Simulation summary

Compound & Symmetry & System & Theory & Remark & Substitutional energy [eV] \\
\hline
C15 TiCo$_2$ & Fd$\bar{3}$m, no. 227 & Sc$_{\mathrm{Co}}$ defect, 1 in every 16 substituted & r2SCAN+rVV10 & doubtful: it includes the strain energy of another functional's geometry & 1.19 \\
orthorhombic Ga$_2$Al$_3$P$_4$Sb & Imm2, no. 44 & S$_{\mathrm{P}}$ defect (site 3 of 4), 1 in every 12 substituted & HSE & doubtful: it includes the strain energy of another functional's geometry & 0.67 \\
HfPdAgAl & F-43m & Ge substituting for Al, 1 in 8 & GGA-PBEsol & - & 0.63 \\
cubic pyrochlore Ca$_2$Nb$_2$O$_7$ & - & K$_{\mathrm{Ca}}$ defect, 1 in every 8 substituted & GGA-PBEsol & - & 4.58 \\
chalcopyrite ZnSiP2 & I-42d & Hg substituting for Zn, 1 in 10 & PET-OMat-S (machine-learned potential) & - & 1.17 \\
trigonal ordered Ta$_{1.75}$Nb$_{0.25}$N & P3m1, no. 156 & O$_{\mathrm{N}}$ defect (site 4 of 4), 1 in every 16 substituted & r²SCAN & - & -0.24 \\
omega-phase Ti & - & Pt$_{\mathrm{Ti}}$ defect (14-fold site), 1 in every 36 substituted & GGA-PBEsol & - & -1.56 \\
tetragonal Ca$_2$RuRh$_3$Si$_4$ & P$\bar{4}$m2, no. 115 & Ir$_{\mathrm{Rh}}$ defect (site 2 of 3), 1 in every 12 substituted & r²SCAN & - & 0.03 \\
Ni6SiS2 & I4mm & Ga substituting for Si, 1 in 4 & GGA-PBEsol & - & 0.54 \\
monoclinic ordered Cd$_{0.5}$Zn$_{0.5}$O & P2, no. 3 & In$_{\mathrm{Cd}}$ defect (site 2 of 2), 1 in every 6 substituted & HSE & doubtful: it includes the strain energy of another functional's geometry & -0.47 \\
L12 Pd3Sn & Pm-3m & Y substituting for Sn, 1 in 8 & r²SCAN & - & -1.42 \\
A15 V3Ir & Pm-3n & Ni substituting for Ir, 1 in 8 & GGA-PBEsol & - & 1.43 \\
monoclinic CoPt$_3$Ni$_2$Al$_6$ & C2/m, no. 12 & Cd$_{\mathrm{Al}}$ defect (next to 2 Co, 2 Ni and 4 Pt), 1 in every 12 substituted & BEEF-vdW & not the ground state; doubtful: it includes the strain energy of another functional's geometry & 1.63 \\
monoclinic Y$_3$Pd$_4$Ga$_4$ & C2/m, no. 12 & Cd$_{\mathrm{Ga}}$ defect, 1 in every 12 substituted & SevenNet-0 (machine-learned potential) & - & 0.68 \\
InAu5Sb2 & P21/m & Cd substituting for In, 1 in 4 & GGA-PBEsol & - & 0.22 \\
cubic RhSbSe & P2$_1$3, no. 198 & Sn$_{\mathrm{Sb}}$ defect, 1 in every 16 substituted & GGA-PBEsol & doubtful & 0.59 \\
hexagonal YPtPdIn & P6$_3$mc, no. 186 & Sr$_{\mathrm{Y}}$ defect, 1 in every 8 substituted & GGA-PBEsol & - & 1.30 \\
orthorhombic CaMg$_2$MnSe$_4$ & Fmmm, no. 69 & P$_{\mathrm{Se}}$ defect (next to 1 Ca, 4 Mg and 1 Mn), 1 in every 16 substituted & PET-OMat-S (machine-learned potential) & - & 1.43 \\
tetragonal RuIr$_3$ & I4/mmm, no. 139 & Fe$_{\mathrm{Ir}}$ defect (site 2 of 2), 1 in every 24 substituted & HSE & doubtful & -0.14 \\
ST12 Ge & - & Pb$_{\mathrm{Ge}}$ defect (site 1 of 2), 1 in every 48 substituted & rVV10 & doubtful: it includes the strain energy of another functional's geometry & 0.83 \\
orthorhombic Nb$_4$Cu$_3$ & Cmmm, no. 65 & Co$_{\mathrm{Cu}}$ defect, 1 in every 12 substituted & GGA-PBEsol & - & -0.27 \\
rock-salt SnTe & Fm$\bar{3}$m, no. 225 & Ta$_{\mathrm{Sn}}$ defect, 1 in every 16 substituted & r2SCAN+rVV10 & - & 2.16 \\
Mg2CdSe2Te & Cm & Hg substituting for Cd, 1 in 6 & GGA-PBEsol & - & 0.65 \\
chalcopyrite AgGaS$_2$ & - & Ge$_{\mathrm{Ag}}$ defect, 1 in every 8 substituted & LDA & doubtful: it includes the strain energy of another functional's geometry & 1.94 \\